When ordered Ge0.75Si0.25 (P3m1, no. 156) is calculated with DFT-LDA (remark: without LO-TO splitting), the highest-frequency Γ mode without LO–TO splitting is 406 cm^-1. When ordered In0.5Al0.5BN2 (R3m, no. 160) is calculated with PET-OMAD-S (machine-learned potential), the mean atomic volume is 9.2 Å3/atom.